According to RPBE//r²SCAN+rVV10, the ligand transfer O* + PCl3 → O-PCl2* + Cl*, which hands Cl to a top Ti atom (originally bonded to 5 O) on bare rutile TiO2(110) (1.15 nm² cell) (remark: not checked against measurements; its electronic state is in doubt; other bonds change too; sensitive to the slab's thickness) has a ΔE<sub>rxn</sub> (separated reactants → product) of 0.70 eV.
At the r²SCAN + harmonic transition-state theory level, a near-interface Si dangling bond with three O neighbours in SiO<sub>2</sub>/Si(001) (model 2) (2.6 Å into the amorphous SiO2 from interface 1, total charge +1, reaction: Si-H → bare Si + H on a nearby anion) (remark: one path at one site in one model; the products have a lower arrangement; only H's modes are counted, with one too many at the saddle; no tunnelling; the same calculation in HSE06 missed its lab check) shows a deuterium kinetic isotope effect (k<sub>H</sub>/k<sub>D</sub>) for the backward reaction at 125 °C of 2.4 and a deuterium kinetic isotope effect (k<sub>H</sub>/k<sub>D</sub>) for the backward reaction at 400 °C of 1.5.
At the PBEsol on r²SCAN geometries level, Al-site Os in niobium trialuminide (NbAl<sub>3</sub>) (I4/mmm, No. 139) (most stable of the symmetry-inequivalent sites, chemical-potential limits from the pure elements or the onset of spontaneous vacancies, other compounds neglected) (remark: not checked against measurements) shows a dissolution energy of Os from bulk Os (Nb-rich) of 1.05 eV and a dissolution energy of Os from bulk Os (Al-rich) of 1.62 eV.
At the DFT (r2SCAN) level, Ni at an interstitial site in gallium(III) arsenide (GaAs) (ground-state configuration in each charge state) (remark: one charge would lose its carrier to a band) shows a trap level E<sub>t</sub> − E<sub>v</sub> (+/0) of -0.05 eV, a pressure coefficient of the (+1/0) transition level relative to the valence band maximum of 4 meV/GPa and a ∂(E<sub>CBM</sub> − ε(+1/0))/∂P of 106 meV/GPa.
According to hybrid DFT (HSE06), Ga-site Li in ordered Ga<sub>0.5</sub>Al<sub>0.5</sub>Sb (P-4m2, No. 115) (ordered phase of the alloy) (remark: a further charge may be stable) has a q<sub>max</sub> (stable charge states) of 0.00 e and a lowest charge state that is stable of -2 e.
At the PBE0-D3(BJ)/SMD//B3LYP-D4 level, Si–N bond cleavage by aqueous OH⁻ in the silicon nitride cluster model SiF<sub>3</sub>-NHSiH<sub>3</sub> (2 additional explicit water molecules, 1 M etchant, associative pathway, not the lowest path found) (remark: this method missed its lab check; ωB97M-V's Si-N barriers are far below those from measured etch rates) shows an activation free energy at 25 °C (largest rise from the reactants or any earlier minimum) of 58.6 kJ mol⁻¹.
At the HSE06 on r²SCAN geometries level, an In atom (bonded to 6 O; 3.97 Å from the defect) at an O vacancy with one H 3.3 Å away (charge -1; as H on metal; the missing O was bonded to 2 Ga and 1 Zn; the metals nearest to the vacant site are Ga at 1.6 Å, In at 2.0 Å, Ga at 2.2 Å, Zn at 3.3 Å and In at 3.7 Å) in amorphous In-Ga-Zn oxide (In:Ga:Zn = 10:1:1) (remark: such values missed their lab check, which had only other elements; a learned potential made the glass; it may ionize in a larger cell; metals trap two of the electrons, and in HSE06 such forms are almost never as stable as charge +1; includes a lasting rearrangement of the glass) shows a ¹¹⁵In NMR quadrupolar coupling parameter C_Q of 60 MHz.
At the r²SCAN on r²SCAN+rVV10 geometries level, the reaction Si-O + NH3 → Si-NH2 + H-O of one molecule with one Si-O bond in Zn<sub>2</sub>SiO<sub>4</sub> (amorphous) (for one 1.6 Å Si–O bond chosen for a low-energy transition state, attacked Si bonded to 4 O, leaving O bonded to 1 Si and 1 Zn with a bond angle of 109°) (remark: barely checked against measurements; a learned potential made the glass; other bonds change too; probably about 0.2 eV too low, to judge by coupled cluster on molecules; the search is unsure in glasses with a metal; leaves out any barrier to the bond's final parting; includes a lasting rearrangement of the glass) shows an energy of the activated complex relative to the free gas and the bare glass of 0.57 eV.
According to optB88-vdW//rev-vdW-DF2, CN* dissociation to C* and N* on NiAl(100) terminated by Al (remark: the same calculation in rev-vdW-DF2 missed its lab check) has a barrier height from the adsorbed reactant to the transition state of 1.62 eV.
According to ωB97M-V/C-PCM//B3LYP-D4, Si–Sb bond breaking in the Sb-doped Si model cluster SiF<sub>3</sub>–SbH<sub>2</sub> by HF<sub>2</sub>⁻ in water (associative pathway, 3 additional explicit waters, etchant concentration 1 mol/L) (remark: this method missed its lab check; the change with temperature is unreliable) has a log10(k<sub>Eyring</sub>/s⁻¹) per bond at 80 °C with 1 mol/L etchant of 7.3.
At the rev-vdW-DF2 level, an ordered monolayer of the thiol C11H22S (R-SH → RS* + ½ H2, R = undec-10-enyl) on clean Au(111) (remark: not checked against measurements; without the metal adatoms that real thiolates bind; without the herringbone reconstruction; a small difference, which magnifies errors) shows an energy change per molecule added on taking the packing density from 3.92 to 4.58 per nm² (negative if energy is released) of -1.4 eV and an energy change per molecule added on taking the packing density from 4.58 to 5.49 per nm² (negative if energy is released) of -0.5 eV.
According to DFT-PBEsol, a free-standing 2.38 nm thick (0001) film of cobalt metal (Co) (P6<sub>3</sub>/mmc, No. 194) (12-layer slab) (remark: not checked against measurements) has an excess energy with respect to bulk at 0 K of 0.137 eV atom⁻¹ and an energy relative to bulk, normalised to the nominal surface area (T = 0 K) of 2.52 J/m².
At the DFT (r2SCAN) level, AlN (P63mc) with Sn on 1.39% of the Al sites (6.7×10²⁰ cm⁻³) (periodic array of neutral dopants, at the undoped r2SCAN lattice, no spin-orbit coupling) (remark: not checked against measurements; the conduction band edge is ill-defined) shows an energy shift of the lowest minority-spin split CBM level relative to the undoped host of -0.586 eV, a spectral weight of the lowest minority-spin CBM-derived level of 39 %, an energy of the second-lowest minority-spin CBM-derived level relative to the undoped CBM of 0.208 eV and a minority-spin spectral weight carried by the second-lowest level arising from the splitting of the conduction band minimum (CBM) of 57 %.
According to B3LYP-D4/C-PCM, the fourth transition state in the aqueous oxidation of the In-N bond of InCl2(H2O)-NH2 (a cluster model of InN) by Br2 (3 further explicit waters, etchant at 1 mol/L, multistep oxidation; at this point: In-N breaks) has a length of the In–N bond to the leaving group of 3.091 Å and an imaginary frequency magnitude of 78 1/cm.
At the RPBE on rescaled r²SCAN geometries level, O at an interstitial site in molybdenum mononitride (MoN) (Pnma, No. 62) (O pushes one N aside and takes its lattice position, O<sub>2</sub> atmosphere at 1 bar, barring compound formation) (remark: not checked against measurements; the defect's cell may have distorted, which slightly raises its energy; the lowest interstitial has a host atom off its site, which may take a high barrier to reach; in the undisturbed crystal it would dissolve less, bind to vacancies much more strongly and perhaps move faster) shows a log10 of the oxygen solubility (atoms per host atom) at 100 °C of -22.7, a log10 of the oxygen solubility (atoms per host atom) at 400 °C of -14.6 and a log10 of the oxygen solubility (atoms per host atom) at 800 °C of -10.7.
According to rev-vdW-DF2, an interstitial S atom beneath the PtSi(011) surface with Si termination (in the b < a < c setting, S surface density 1.3 atoms/nm², most stable site in the first 2.37 Å below the surface) (remark: a host atom moved far off its site; metastable, as a structure with a displaced host atom lies lower) has a maximal displacement magnitude among host atoms of 1.23 Å and a host strain energy E<sub>strain</sub> of 3.39 eV.
At the DD-r²SCAN level, the complex formed by Hf-site Ca and Hf-site Nb in monoclinic hafnium dioxide (P2<sub>1</sub>/c, No. 14) (ground-state configuration in each charge state) (remark: the pair may not be bound; the supercell may bias an open shell's anisotropy; not checked against measurements) shows a rate of change of the formation energy with equibiaxial tensile strain in (001), charge -3, Fermi level at the top of the valence band of -279 meV/% and a strain derivative of the defect formation energy under uniaxial tension along [100], charge state -3, Fermi level at the VBM of -203 meV/%.
According to r²SCAN ΔSCF, the complex formed by Al-site Sc and a N self-interstitial in aluminium nitride (AlN) (charge -3, atom: Sc with 5 N at 2.10 to 2.14 Å, part of the defect) (remark: such values missed their lab check, which had only other elements) has a ΔE<sub>B</sub>(Sc 2p) relative to Sc_Al (q = 0) of -2.33 eV, an initial-state Sc 2p binding-energy shift with respect to the Sc_Al defect with charge 0 of -2.09 eV and a final-state component of the Sc 2p CLS (vs. Sc_Al with q = 0) of -0.24 eV.
According to DD-PBE0 on HSE06 geometries, the complex formed by O-site C and Zr-site Y in monoclinic zirconium oxide (charge +2, spin 1/2, on the O site with 3 Zr at a mean 2.09 Å, about C1 symmetry, nucleus: O with 1 C at 1.40 Å and 3 Zr at 2.24 to 2.57 Å, 1.4 Å from the atom with the most spin) has a ¹⁷O A<sub>iso</sub> of -8.13 MHz, an electron–nuclear dipolar coupling constant T for ¹⁷O (A∥ = A<sub>iso</sub> + 2T) of -13.7 MHz, a nuclear quadrupole coupling constant of ¹⁷O of -7.51 MHz and a local spin population from Voronoi analysis of 0.087 electrons.
At the HSE06 on r²SCAN geometries level, an O atom (bonded to 1 In and 2 Zn; 3.43 Å from the defect) at an O vacancy (charge +2; the missing O was bonded to 1 In and 3 Zn; nearest metals In at 1.9 Å, Zn at 2.2 Å, Zn at 2.6 Å, Zn at 3.0 Å and Zn at 3.3 Å) in amorphous indium zinc oxide with an atomic In:Zn ratio of 1:1 (remark: such values missed their lab check; a learned potential made the glass; includes a lasting rearrangement of the glass) shows a ¹⁷O quadrupolar coupling constant C_Q of 3.94 MHz.
At the RPBE//r²SCAN+rVV10 level, a neutral Te atom on Si's site in clean Si(111) 2×2 surface with Si adatoms (1.54 nm² supercell) (remark: r2SCAN+rVV10 missed its lab check; includes a rearrangement of the surface) shows an E<sub>seg</sub>(L6→adatom), negative for favourable segregation of -2.93 eV, a ΔE<sub>seg</sub>(6→1, adatom-capped site), negative = favourable of -1.96 eV, a layer-6-to-top-layer threefold-site segregation energy, negative if favourable of -2.34 eV, a segregation energy from the 6th to the 2nd atomic layer, negative if favorable of -1.02 eV and an E(layer 3) − E(layer 6) of -0.69 eV.
At the LAK on r²SCAN geometries level, an O atom (bonded to 3 In and 1 Ga; 3.69 Å from the defect) at an O vacancy with one H 4.0 Å away (charge +1; as H on metal; the missing O was bonded to 1 In and 2 Zn; the metals nearest to the vacant site are Zn at 1.8 Å, In at 2.2 Å, Zn at 2.3 Å, In at 2.8 Å and Ga at 3.1 Å) in melt-quenched amorphous InGaZnO<sub>4</sub> (quench rate 270 K/ps) (remark: such values missed their lab check; a learned potential made the glass; includes a lasting rearrangement of the glass) shows a ¹⁷O quadrupolar coupling constant C_Q of 1.94 MHz.
According to r²SCAN with HSE06 band edges, Ga-site Fe in ordered Ga<sub>0.25</sub>Al<sub>0.75</sub>P (P-43m, No. 215) (ordered phase of the alloy) (remark: such peaks were too low in GaN; this method missed its lab check on levels) has a peak photon energy emitted if hole capture by the -1 charge state is radiative of 1.28 eV.
According to B2GP-PLYP-D3(BJ)//ωB97X-D3(BJ), the gas-phase dissociative electron attachment e⁻ + ScCl2(NEt2) → ScCl(NEt2)⁻ (rearranged) + Cl (remark: not checked against measurements) has a thermochemical threshold E<sub>th</sub>(0 K) of 4.55 eV.
At the RPBE level, a C dangling bond (backed by three Si, a C adatom over a second-layer C) near the interface of SiO2 on the polar faces of 4H-SiC (model 2) (0.5 Å into the amorphous SiO2 from interface 1, the Si face, (0001), of 4H-SiC against SiO2, total charge 0, reaction: C• + H2 → C-H + H) (remark: one path at one site in one model; the released atom ends up bonded, not free; the same calculation in HSE06 missed its lab check) shows an initial-state energy relative to the isolated neutral dangling bond and gas-phase H<sub>2</sub> of 0.78 eV, a relative energy of the transition state (zero: separated neutral dangling bond and H<sub>2</sub> gas molecule) of 0.93 eV and an energy of the final state with respect to the neutral dangling bond plus free H<sub>2</sub> of -1.63 eV.
At the DFT (r2SCAN) level, cleavage on the (110) plane of beryllium telluride (BeTe) (F-43m, No. 216) (both surfaces Be–Te terminated, initial interplanar distance 2.00 Å at the cleavage plane) shows an unrelaxed E<sub>sep</sub> (opening δ = 0.15 Å) of 0.050 J/m², an unrelaxed E<sub>sep</sub> (opening δ = 0.3 Å) of 0.171 J/m², an unrelaxed E<sub>sep</sub> (opening δ = 0.45 Å) of 0.331 J/m², an unrelaxed E<sub>sep</sub> (opening δ = 0.6 Å) of 0.505 J/m², an unrelaxed E<sub>sep</sub> (opening δ = 0.8 Å) of 0.733 J/m² and an unrelaxed E<sub>sep</sub> (opening δ = 1.05 Å) of 0.983 J/m².
According to LAK with a full core hole on r²SCAN geometries, an O atom (neighbours Ga at 1.82 Å (which has 4 O), Ga at 1.87 Å (5 O), Ga at 1.92 Å (4 O)) in amorphous gallium zinc oxide with an atomic Ga:Zn ratio of 2:1 (undefected host, quenched structure no. 3, broadening width 1 eV, energies corrected to reproduce the experimental peak in ZnO) (remark: not checked against measurements; a learned potential made the glass) has a peak absorption cross section at the oxygen K edge (1st peak out of 2) of 1.02 Mb and a cross section at the 2nd of 2 maxima in the O K-edge NEXAFS of 1.23 Mb.
At the DFT (r2SCAN) level, AlN (P63mc) with Te on 2.78% of the N sites (1.3×10²¹ cm⁻³) (periodic array of neutral dopants, at the undoped r2SCAN lattice, a competing form, site symmetry 3m) (remark: not checked against measurements) shows an energy relative to the preferred form with site symmetry m of 0.49 eV, a mean Te nearest-neighbour bond length of 2.417 Å, a shortest bond length around Te of 2.402 Å, a longest Te nearest-neighbor bond length of 2.464 Å, a Te off-center displacement of 0.09 Å and a M<sub>tot</sub> per dopant of 1 Bohr magnetons.
At the RPBE on r²SCAN geometries level, a recoiling N atom in disilicon dinitride oxide (Si<sub>2</sub>N<sub>2</sub>O) (sinoite-type, a > b > c, coordinated by 3 Si, 200-atom cell, T = 0 K, initial velocity along [0.24 -0.08 -1], 35° from a bond vector toward a neighbor, aimed to miss the Si atom 1.4 Å ahead by 1.0 Å, one run at a recoil energy of 20.6 eV) (remark: not checked against measurements) shows an E<sub>stored</sub> (relaxed defect configuration) of 2.11 eV.
At the DFT (r2SCAN) level, vacancy-assisted Mo migration in niobium disilicide (NbSi<sub>2</sub>) (P6<sub>2</sub>22, No. 180) (on the Nb sublattice, in a pair with one Nb vacancy) (remark: not checked against measurements) shows a solute–vacancy binding energy (positive = attractive) of 0.22 eV.
At the r²SCAN+rVV10 level, orthorhombic Pca2₁ Hf<sub>0.5</sub>Zr<sub>0.5</sub>O<sub>2</sub> (film constrained in plane to the (011) net of the polar phase, biaxially strained by +1%, own lowest-energy orientation, alloy modeled by one Hf<sub>16</sub>Zr<sub>16</sub>O<sub>64</sub> SQS) (remark: not checked against measurements) shows an energy relative to the polar orthorhombic Pca2_1 film of 0.0 meV per formula unit.
At the RPBE//rev-vdW-DF2 level, the H<sub>2</sub>O<sub>2</sub> adsorbate on Mo(110) precovered with ethylcyclopentadienyl at an areal density of 2.3 nm⁻² (supercell area of 1.75 nm²) (remark: the same calculation in rev-vdW-DF2 missed its lab check on clean surfaces; an adsorbed state may be short-lived) shows an adsorption energy, with more negative values meaning stronger binding of 0.06 eV.